Compound & Symmetry & Case & Functional & Result \\
\hline
HfS & I41md & - & HSEsol & calculated band gap 0.30 eV \\
FePd2Zn & P4/mmm & - & HSE06 hybrid DFT & density of states within about 0.2 eV of the Fermi level 0.288 states/eV per atom; spin polarisation near the Fermi level -37.80 %; largest spin moment on one atom 3.486 μB \\
Zr2Ge & - & thin (101)-oriented layer, thickness of about 10 Å, with substitution of the outermost Ge by Fe & DFT (PBEsol) & mean distance to the nearest neighbour 2.638 Å; height between the outermost atoms 8.807 Å; distance from a replaced site to the nearest atom of the rest of the film 2.502 Å \\
Hf2Pt2Se3Te5 & P1 & vanadium-for-Pt substitution (site 2 of 2), 1 of 4 replaced & r2SCAN+rVV10 & lattice constant a 3.864 Å; lattice constant b 6.682 Å; lattice constant c 12.89 Å; mean distance from the doped site to its 6 nearest neighbours 2.650 Å; change in volume per atom 0.188 % \\